{"compound": "a stack of pseudomorphic GaP on Si(001)", "system": "interface 1", "method": "TASK", "remark": "not checked against measurements", "conduction band offset (CBM of GaP less that of Si) [eV]": 0.46}
{"compound": "breaking of the Ti-O bond in a cluster model of TiO2, Ti(OH)3-OTi(OH)3, on reaction with H3PO4 in the aqueous phase", "system": "microsolvated by 3 additional H2O, etchant at 1 M, associative route (new group binds the metal first), not the lowest identified", "method": "r²SCAN-D4/SMD//B3LYP-D4", "remark": "this method missed its lab check; the metal has fewer neighbors than in many solids, so may react far more easily than its film; the metal may hold too few waters; ωB97M-V's barriers on metals are below measured ones; forms with a further bridge, which can be much lower, were left out", "Gibbs energy barrier at 25 °C (largest rise from the reactants or any minimum reached first) [kJ/mol]": 48.6}
{"compound": "CdPt2Zn", "space_group": "No. 123", "method": "r²SCAN", "lattice constant a [Å]": 2.9251, "lattice constant c [Å]": 7.2689, "lab value": "a = 2.9, c = 7.24 Å (Guinier powder diffraction)"}
{"compound": "the gas-phase protolysis RuF5 + N2H4 → Ru(NH2NH)F4 + HF", "method": "transition-state theory with Eckart tunneling on PW6B95-D3(BJ)//ωB97X-D3(BJ)", "remark": "the same calculation in ωB97M-V missed its lab check on rates; in ωB97M-V at 300 °C it's limited by collisions, so only an upper bound; needs a change of spin, so may be far slower; overstated, as the saddle lies below the reactants", "log10 of the rate constant in cm³ molecule⁻¹ s⁻¹ (100 °C, quartet path, high-pressure limit)": -9.4, "log10 of the rate constant in cm³ molecule⁻¹ s⁻¹ (200 °C, quartet path, high-pressure limit)": -9.3, "log10 of the rate constant in cm³ molecule⁻¹ s⁻¹ (300 °C, quartet path, high-pressure limit)": -9.3, "log10 of the rate constant in cm³ molecule⁻¹ s⁻¹ (400 °C, quartet path, high-pressure limit)": -9.2}
{"compound": "[SbCl2(OH)(H2O)] species in an aqueous medium", "system": "sawhorse structure, 2S + 1 = 1", "method": "ωB97M-V/SMD//B3LYP-D4 with no outer waters", "lowest Wiberg bond order from Sb to Cl": 0.66, "highest Wiberg bond order from Sb to Cl": 0.74, "Wiberg bond order from Sb to hydroxide": 0.74, "Wiberg bond order from Sb to water": 0.18}
{"compound": "gas-phase dissociation TaEtCl4 → TaEtCl3 + Cl", "method": "B2GP-PLYP-D3(BJ)//ωB97X-D3(BJ)", "remark": "not checked against measurements", "bond dissociation energy at 0 K [eV]": 3.96}
{"compound": "2H-tungsten diselenide", "space_group": "No. 194", "system": "Au_i defect, best-case growth conditions for incorporation, μ_Au = 0 eV with the elemental standard state as zero", "method": "r²SCAN+rVV10 with HSE06 band edges", "remark": "a lower state may be missing; not checked against measurements", "formation energy with Fermi level at valence band top (charge +1) [eV]": 2.19, "formation energy with Fermi level at valence band top (charge 0) [eV]": 3.26, "formation energy with Fermi level at valence band top (charge -1) [eV]": 4.44, "formation energy with Fermi level in mid gap [eV]": 2.94}
{"compound": "monoclinic HfO2", "space_group": "P21/c", "system": "Mo on Hf's site, charge +2, no free-carrier scattering, 1e20 defects/cm³, axes a < b < c", "method": "HSE06 (partly with r²SCAN force constants) + T-matrix and Boltzmann transport", "remark": "the same calculation in r2SCAN missed its lab check on dopants that give free carriers; the defect's scattering is probably a little low; the host's anharmonic force constants fit less well than usual", "lattice thermal conductivity at 300 K (along a) [W/(m K)]": 11.8, "lattice thermal conductivity at 300 K (along b) [W/(m K)]": 12.5, "lattice thermal conductivity at 300 K (perpendicular to a and b) [W/(m K)]": 10.1}